[r²SCAN+rVV10] Sr2SiS4 [Ama2, No. 40]: atomic volume = 25 Å3/atom
[r²SCAN+rVV10] barium rhodium fluoride (BaRh2F12) [P-1, No. 2]: atomic volume = 13 Å3/atom
[r2SCAN] hafnium molybdenum nitride (Hf5MoN6) [C2/m, No. 12]: atomic volume = 11 Å3/atom
[r2SCAN] Au-In compound Au2In3 [P63/mmc, No. 194]: atomic volume = 23 Å3/atom